{"compound": "Co16CuSi15", "space_group": "Fm-3m", "method": "r²SCAN", "net moment [μB per atom]": 0.42}
{"compound": "GeMoO4", "space_group": "C2/m", "method": "HSE", "energy of formation [eV per atom]": -1.79}
{"compound": "CuGeAsS", "space_group": "Pmm2, no. 25", "method": "r²SCAN", "energy of formation [eV per atom]": -0.16}
{"compound": "La₂O₂(O₂)", "space_group": "C2/m, no. 12", "system": "(201) face", "method": "r²SCAN", "surface energy [J/m²]": 0.83}